With PBE+rVV10L, we obtain for orthorhombic AuCu₂Sn [No. 40] a D(E) averaged from about 0.2 eV below to about 0.2 eV above EF of 0.261 states/eV per atom.
Calculations on the orthorhombic TiIrSi₂(100) surface [No. 31] (3.9 Å thick film) with DFT-PBE yield a D(E) averaged from about 0.2 eV below to about 0.2 eV above EF of 0.935 states/eV per atom.
With DFT-PBE, we obtain for SrFe2As2 [I4/mmm] (remark: doubtful) a D(E) averaged from about 0.2 eV below to about 0.2 eV above EF of 0.663 states/eV per atom.
With PBE+SOC, we obtain for the (001) surface of W3Ge2Si4 [C2/m] (13.7 Å film) a D(E) averaged from about 0.2 eV below to about 0.2 eV above EF of 0.505 states/eV per atom.
With DFT-r2SCAN, we obtain for the L12 Fe₃Pd(111) surface (6.5 Å thick film) a D(E) averaged from about 0.2 eV below to about 0.2 eV above EF of 1.062 states/eV per atom, a DOS spin polarization near EF of -82.46 % and a largest atomic spin magnetic moment of 3.115 Bohr magnetons.
Calculations on CuAu-type NaBi with DFT-PBEsol yield a D(E) averaged from about 0.2 eV below to about 0.2 eV above EF of 0.362 states/eV per atom and an average Fermi velocity of 10.69 10⁵ m/s.
Calculations on the (110) surface of Pt2Pd4GeSi2 [Amm2] (6.9 Å film) with DFT-PBEsol yield a D(E) averaged from about 0.2 eV below to about 0.2 eV above EF of 0.317 states/eV per atom.
Calculations on the B1 ScN(001) surface (13.4 Å thick film) with PW91 yield a D(E) averaged from about 0.2 eV below to about 0.2 eV above EF of 0.016 states/eV per atom.
Calculations on the tetragonal NiCuAl₂(110) surface [No. 123] (4.1 Å thick film) with WC yield a D(E) averaged from about 0.2 eV below to about 0.2 eV above EF of 0.358 states/eV per atom.
Calculations on a slab model of the (010) surface of ordered Sn₀.₅Ge₀.₂₅Si₀.₂₅ (film thickness ~8 Å, plane indexed on the ordered lattice, C replacing the outermost Ge atoms) with DFT-PBEsol (remark: doubtful) yield a D(E) averaged from about 0.2 eV below to about 0.2 eV above EF of 0.352 states/eV per atom.
Calculations on orthorhombic ordered W₀.₅Mo₀.₅ [No. 74] with DFT-PBEsol yield a D(E) averaged from about 0.2 eV below to about 0.2 eV above EF of 0.521 states/eV per atom and an average Fermi velocity of 7.266 10⁵ m/s.
With PBE+rVV10L, we obtain for the (010) surface of TiW [Cmmm] (6.8 Å film) a D(E) averaged from about 0.2 eV below to about 0.2 eV above EF of 1.603 states/eV per atom.
With DFT-PBEsol, we obtain for orthorhombic Sr₂Pt₂Cd [No. 71] a D(E) averaged from about 0.2 eV below to about 0.2 eV above EF of 0.441 states/eV per atom.
Calculations on the (010) surface of Hf3ZrCN [Amm2] (3.8 Å film) with DFT-PBEsol yield a D(E) averaged from about 0.2 eV below to about 0.2 eV above EF of 0.964 states/eV per atom.
Calculations on tetragonal PtNiSi [No. 119] with DFT-r2SCAN yield a D(E) averaged from about 0.2 eV below to about 0.2 eV above EF of 0.482 states/eV per atom and an average Fermi velocity of 5.874 10⁵ m/s.
Calculations on the tetragonal FeCoPd(100) surface [No. 107] (7.0 Å thick film) with DFT-PBE yield a D(E) averaged from about 0.2 eV below to about 0.2 eV above EF of 0.942 states/eV per atom, a DOS spin polarization near EF of -64.64 % and a largest atomic spin magnetic moment of 3.019 Bohr magnetons.
Calculations on the rhombohedral Hf₄CN₃(11-20) surface [No. 166] (8.0 Å thick film) with DFT-PBEsol yield a D(E) averaged from about 0.2 eV below to about 0.2 eV above EF of 0.479 states/eV per atom.
Calculations on the (001) surface of C54 TiSi2 [Fddd] (6.4 Å film) with RPBE yield a D(E) averaged from about 0.2 eV below to about 0.2 eV above EF of 0.916 states/eV per atom.
Calculations on monoclinic TiSnS₂Se₂ [No. 12] with optB88-vdW yield a D(E) averaged from about 0.2 eV below to about 0.2 eV above EF of 0.291 states/eV per atom.
With DFT-PBE, we obtain for a slab model of the (100) surface of AgIn (film thickness ~7 Å, plane indexed on the ordered lattice, Ga replacing the outermost In atoms) a D(E) averaged from about 0.2 eV below to about 0.2 eV above EF of 0.377 states/eV per atom.
With RPBE, we obtain for the hexagonal close-packed Pt(11-20) surface (6.9 Å thick film) a D(E) averaged from about 0.2 eV below to about 0.2 eV above EF of 1.673 states/eV per atom.
Calculations on the orthorhombic TiNiS₂(010) surface [No. 44] (11.2 Å thick film) with DFT-r2SCAN yield a D(E) averaged from about 0.2 eV below to about 0.2 eV above EF of 0.514 states/eV per atom.
With DFT-PBE, we obtain for the orthorhombic FeSb₂(001) surface [No. 58] (5.0 Å thick film) a D(E) averaged from about 0.2 eV below to about 0.2 eV above EF of 0.744 states/eV per atom, a DOS spin polarization near EF of -42.04 % and a largest atomic spin magnetic moment of 1.942 Bohr magnetons.
With DFT-PBE, we obtain for the orthorhombic MnP(100) surface [No. 62] (5.1 Å thick film) a D(E) averaged from about 0.2 eV below to about 0.2 eV above EF of 0.702 states/eV per atom, a DOS spin polarization near EF of -29.54 % and a largest atomic spin magnetic moment of 2.680 Bohr magnetons.
With DFT-PBE, we obtain for the orthorhombic AuCuSn₈(010) surface [No. 21] (11.8 Å thick film) (remark: doubtful) a D(E) averaged from about 0.2 eV below to about 0.2 eV above EF of 0.521 states/eV per atom.
Calculations on the orthorhombic ZrTa₂C₃(010) surface [No. 71] (9.1 Å thick film) with DFT (LDA) yield a D(E) averaged from about 0.2 eV below to about 0.2 eV above EF of 0.207 states/eV per atom.
Calculations on monoclinic TiGeSi [No. 15] with DFT (LDA) yield a D(E) averaged from about 0.2 eV below to about 0.2 eV above EF of 0.359 states/eV per atom.
With DFT-PBE, we obtain for the orthorhombic Ti₃CN₂(001) surface [No. 71] (18.2 Å thick film) a D(E) averaged from about 0.2 eV below to about 0.2 eV above EF of 0.380 states/eV per atom.
With DFT-PBE, we obtain for orthorhombic MnCoPdNi [No. 25] a D(E) averaged from about 0.2 eV below to about 0.2 eV above EF of 0.731 states/eV per atom, an average Fermi velocity of 3.063 10⁵ m/s, a DOS spin polarization near EF of -48.78 % and a largest atomic spin magnetic moment of 3.508 Bohr magnetons.
With PW91, we obtain for the AuCu3-type YSn₃(111) surface [No. 221] (5.4 Å thick film) a D(E) averaged from about 0.2 eV below to about 0.2 eV above EF of 0.542 states/eV per atom.
With DFT-r2SCAN, we obtain for the orthorhombic TaWO₄(010) surface [No. 65] (7.0 Å thick film) (remark: doubtful) a D(E) averaged from about 0.2 eV below to about 0.2 eV above EF of 0.350 states/eV per atom.
With PBE+D3(BJ), we obtain for a two-dimensional structure of rhombohedral ScNbPTe₂ [No. 160] (1L) a D(E) averaged from about 0.2 eV below to about 0.2 eV above EF of 0.677 states/eV per atom.